non-crystalline In-Zn oxide of metal composition In:Zn = 2:1, In atom (neighbours O at 2.05, 2.18, 2.19, 2.24 and 2.56 Å; H at 1.79 Å; nearest metal Zn at 3.02 Å; 1.79 Å from the defect) at an O vacancy holding two H (charge 0; as two H on metals; the missing O was bonded to 4 In; nearest metals In at 1.9 Å, In at 2.1 Å, In at 2.4 Å, In at 2.6 Å and In at 3.4 Å) by HSE06 on r2SCAN geometries (remark: such values missed their lab check, which had only other elements; a learned potential made the glass) -> C_Q(¹¹⁵In) -369 MHz, quadrupole asymmetry parameter η 0.56